compound, system, method, remark, activation barrier relative to the adsorbed reactant [eV], transition-state energy relative to the separately adsorbed products [eV]
*Ir(CH₂CHCH₂) → *Ir(CH₂CCH₂) + *H on Ir(111) predosed with nitrogen to 5.8 atoms nm⁻², 1.03 nm² of surface per periodic cell, rev-vdW-DF2, "this method missed its lab check on clean surfaces' barriers; the barrier may be too low, as DFT didn't follow the whole path; DFT didn't follow the whole path", 1.61, 0.51